When a C atom (in C5O5W; bonded to O and W, and to 3 Ru of the surface) of reacted W(CO)6 (split into C5O5W (on Ru) and CO (on Ru)) on Ru(0001) (clean surface) (surface coverage 0.99 nm⁻²) is calculated with r2SCAN on r2SCAN+rVV10 geometries (remark: other products may be lower), the Bader charge on C in the ground state is 0.38 e, the atoms-in-molecules (AIM) charge on C with the core vacancy present and its charge counted is -0.31 e and the number of electrons gained by the adsorbate on core-hole formation from Bader analysis, which overestimates the charge transfer is 1.12.
When the Ge_Zr defect 4.6 Å beneath the Si-terminated (021) surface of ZrSi2 (axes c < a < b) is calculated with rev-vdW-DF2 (remark: metastable, as a structure with a displaced host atom lies lower), the height of Ge relative to the top atomic plane of the clean surface is -4.32 Å, the off-center displacement of Ge is 0.48 Å, the nearest-neighbor Ge–Si distance is 2.60 Å, the Bader net atomic charge Q(Ge) is 0.03 e and the largest host-lattice atomic displacement u_max is 0.25 Å.